Simulation summary

Task: estimate the PET-OMAD-S+D3(BJ) (machine-learned potential) result for Te4AsP3Se2 in Cm (remark: doubtful: the cell and its end members may not have kept one structure).
Answer: energy of mixing from Te2As2Se and Te2P2Se in the R-3m structure 6.758 meV/atom

Q: What does PET-OMAD-S+D3(BJ) (machine-learned potential) give for Te4As3PSe2 in Cm (remark: doubtful: the cell and its end members may not have kept one structure)?
A: The energy of mixing from Te2As2Se and Te2P2Se in the R-3m structure is 6.127 meV/atom.